P diffusion along the coincidence interface of Ru(0001) with Si-terminated 3C-SiC(111), 4:3 lattice match, 30° rotation, strains of 1.4% and 1.4% in SiC
functional: r2SCAN meta-GGA
remark: this method missed its lab check; an idealized interface
energy of the substitutional P above the most stable state of P there: 0.00 eV
energy of the pair of substitutional P and a vacancy on Ru sites above the most stable state of P there: 1.55 eV
energy of the P interstitial or interstitialcy above the most stable state of P there: 1.64 eV